Computed values

According to GW (G0W0@PBE), GeSi in Pmma has a calculated band gap E_g of 0.82 eV. In experiments on Si0.5Ge0.5 (alloy, amorphous), the optical gap is 1.43 eV (film, hydrogenated a-Si,Ge:H, about 50 at.% Ge, magnetron sputtered, Tauc plot).
According to GW (G0W0@PBE), MoSTe3W in P3m1 (+1.2% axial strain in the [1-100] direction) (remark: doubtful: the step to a band edge, which was taken from another method's bands, may not hold here) has a calculated band gap E_g of 0.52 eV.
At the SCAN level, CdHgSeTe in Pmm2 shows a calculated band gap E_g of 0.00 eV.
At the DFT-PBEsol level, Y2PdZnSn4 in P4/mmm (on the lattice of Y2PdCdSn4) shows a calculated band gap E_g of 0.00 eV.